Computed values

| formula | space group | system | method | incompressibility [GPa] |
|---|---|---|---|---|
| HfFeRhIn | F-43m, cubic | lattice fixed to that of HfFeRhAl | PBEsol | 284 |
| Rb3CoH6 | Fm-3m, cubic | - | LDA | 33 |